Simulation summary

At the RPBE//rev-vdW-DF2 level, Ru(CH3NC(CH3)NCH2)(Me-amd)(CO)2 adsorbed on Ru(10-15) (Me-amd: N,N'-dimethylacetamidinate) (remark: the same calculation in rev-vdW-DF2 missed its lab check; some starts fell apart, so it may be short-lived) shows a formation energy E_f with respect to solid ruthenium and gaseous CH₄, NH₃, H₂O and H₂ of 13.74 eV.